Rh(acac)(cod) adsorbed on Rh(211), acac: acetylacetonate, cod: 1,5-cyclooctadiene
functional: RPBE//rev-vdW-DF2
remark: the same calculation in rev-vdW-DF2 missed its lab check
energy of adsorption (negative = exothermic): -0.16 eV

surface reaction SiH₂OCH₃(a) → SiHOCH₃(a) + H(a) on the Si termination of HfSi(210) (unit cell axes b < c < a)
functional: r2SCAN+rVV10//rev-vdW-DF2
remark: not checked against measurements
ΔE_rxn (species adsorbed separately): 0.17 eV

clean GaN(10-10) surface, C atom (bonded to 3 H and C; one of 2 alike) of intact adsorbed AlMe2(OiPr), coverage 1.01 per nm²
functional: PBEsol ΔSCF on r2SCAN+rVV10 geometries
remark: its lab check passed, but had no case like this; at best metastable, as a reacted form is lower
EB(C 1s) (adsorbate-free surface E_vac = 0, calibrated to one experimental line): 289.49 eV

amorphous indium gallium oxide with an atomic In:Ga ratio of 2:1, O atom (bonded to 3 In and 1 Ga; 3.72 Å from the defect) at interstitial H (charge +1; as a hydroxyl; nearest metals In at 2.5 Å, In at 2.5 Å, In at 2.8 Å, In at 3.0 Å and In at 3.1 Å)
functional: DFT-r2SCAN
remark: not checked against measurements; a learned potential made the glass; without the cell's charged background, about 0.2 eV higher per unit of positive charge; with the core hole its sign may differ
O 1s binding energy shift in the initial-state approximation, relative to the O mean in the pristine film: 0.06 eV
O 1s BE shift (initial state only, same atom, defective minus pristine): 0.11 eV

Si(001)-(2×1) surface covered with adsorbed hydrogen, those unreacted Si-H bonds that were held in place (14 per cell) around the step H* + H* → H2(g) (with one atom from each of two neighbouring top atoms that aren't dimerised (SiH-H and SiH-H); each site atom also has an outer H), 2.4 nm² cell
functional: finite-field PBEsol
remark: not checked against measurements; the product may have lower forms; each bond is taken as a local mode
integrated molar absorption coefficient summed over their IR stretching bands (after the step, field normal to the surface): 188 km/mol

RuSi in Pm-3m, vacancy-assisted Be migration, on Ru's site, paired with a vacancy of Ru
functional: PBEsol on r2SCAN geometries
remark: not checked against measurements; an upper bound; activation energies built on it missed their lab check
barrier to long-range 3D migration: 3.35 eV
highest saddle-point energy for solute jumps, relative to the most stable solute–vacancy pair: 1.17 eV

NiSi in Pnma, Pt_Ni–O_Ni pair (with O off-center), MnP type structure, 96-site supercell, 3.40 Å apart, on lattice sites 4.18 Å apart, sharing 1 host neighbour, O beside 3 Si
functional: DFT-r2SCAN
relaxation volume difference ΔΩ_rel (pair minus sum of isolated defects): -0.4 Å³
maximum displacement d_max of the host atoms: 0.39 Å
QTAIM atomic charge q(Pt): -1.56 e
closest Pt-Si contact: 2.38 Å
distance of the platinum atom from its nominal lattice position: 0.09 Å
QTAIM atomic charge q(O): -1.74 e

reaction IrCp(CO)2* → Ir(CO)2* + (Cp)* on Ir(111) precovered with 5.0 O per nm², 1.61 nm² cell
functional: harmonic transition-state theory on optB88-vdW//rev-vdW-DF2
remark: the same calculation in rev-vdW-DF2 missed its lab check on clean surfaces' barriers; DFT didn't follow the whole path; may be too fast, as any rise to the separated fragments isn't counted
log10 of the reactive sticking coefficient at 300 °C, neglecting site blocking by the layer: 0.0

OsSi in Pm-3m, free-standing [110] NW (diameter 1.18 nm), 36 atoms per repeat, as Os18Si18
functional: DFT-r2SCAN
remark: this method missed its lab check on elements' work functions; magnetic here, unlike the bulk, perhaps spuriously
Φ: 4.85 eV

amorphous indium gallium oxide with an atomic In:Ga ratio of 1:2, In atom (bonded to 6 O; 3.63 Å from the defect) at interstitial H (charge -1; as H on metal; nearest metals In at 1.9 Å, In at 2.0 Å, Ga at 3.2 Å, Ga at 3.2 Å and In at 3.5 Å)
functional: DFT-r2SCAN
remark: not checked against measurements; a learned potential made the glass; usually not the lowest form at this charge; includes a lasting rearrangement of the glass; without the cell's charged background, about 0.2 eV higher per unit of positive charge; with the core hole its sign may differ
In 1s binding energy shift in the initial-state approximation, relative to the In mean in the pristine film: 0.10 eV
In 1s BE shift (initial state only, same atom, defective minus pristine): 0.09 eV

Cd(OH)(H₂O)₂-TeH + H₂O₂ reaction in water (Cd–Te bond oxidation, cluster model of CdTe), 3 further explicit waters, etchant at 1 mol/L, multistep oxidation
functional: LC-ωPBE-D3(BJ)/SMD//B3LYP-D4
remark: this method missed its lab check; a structure keeps a stray imaginary mode; includes the metal's uptake of water; the metal may hold too few waters
Gibbs energy of the sixth intermediate relative to the separated reactants (with the bond whole and a new group other than water on the metal after the oxidant has split, 25 °C): -186.1 kJ/mol
Gibbs energy of the seventh transition state relative to the separated reactants (Cd-O forms and Cd-Te breaks, 25 °C): -153.4 kJ/mol
ΔG of the product complex vs. separated reactants (25 °C): -170.6 kJ mol⁻¹

Si–N bond cleavage by aqueous HF₂⁻ in the silicon nitride cluster model Si(OH)₃-NH₂, 1 further explicit water, etchant at 1 mol/L, associative path
functional: PBE0-D3(BJ)/SMD//B3LYP-D4
remark: this method missed its lab check; with so few waters the barrier may be far off; ωB97M-V's Si-N barriers are far below those from measured etch rates
maximum Gibbs energy rise from the reactants or any minimum to a later transition state at 25 °C: 53.2 kJ mol⁻¹
per-bond log10 TST rate (rate in s⁻¹) for 1 M etchant at T = 25 °C: 3.5